First-principles data

compound	symmetry	method	mean Bader charge on neptunium atoms [e]	mean Bader charge on platinum atoms [e]	mean Bader charge on gallium atoms [e]
tetragonal NpPtGa$_5$	P4/mmm	r²SCAN	1.17	-1.43	0.05